Calculated properties

Ba6IrCu (R-3)
functional: r2SCAN
remark: metallic, and in good metals electrons carry most of the heat
Pugh ratio (K/G): 1.81
vl: 2.17 km/s
transverse elastic wave velocity vt: 1.22 km/s
vm: 1.36 km/s
Debye temperature (ΘD): 110 K
κph,min: 0.19 W m⁻¹ K⁻¹

CoGaF5 (C2/c)
functional: r2SCAN+U
remark: elastically unstable
stiffness matrix element C46: 5.7 GPa

CsSbH2Cl8 (P-1)
functional: r2SCAN+rVV10 shifted to the HSE06 gap
n∞: 1.75
ε∞: 3.08
refractive index n (λ = 589 nm): 1.79
long-wavelength refractive-index anisotropy: 0.051
birefringence Δn at 589 nm: 0.052
Abbe number Vd: 26

TaPd2Cu2 (C2/m)
functional: r2SCAN
lightness (L*): 78
a* value: 1
color parameter b*: 2
C* value in CIELAB color space: 3

CuInZrTe3 (Pnma)
functional: r2SCAN+rVV10
Fermi-level DOS including spin-orbit effects: 0.03 per eV per atom

Rb2K2IrO4 (C2/m)
functional: HSE06
theoretical Eg: 2.3 eV

Ho3Ag4Sn4 (Immm)
functional: r2SCAN
density ρ: 9.24 g/cm3

Mo6AlGe (Pm-3)
functional: r2SCAN
real part of the dielectric function at 633 nm: 5.0
ε2 at 633 nm: 32